Crystal	Space group	Method	Calculated energy band gap [eV]
Be27PoS26	P3m1	HSE06	3.4
TaIrSi	F4̄3m, cubic	HSE06	1.5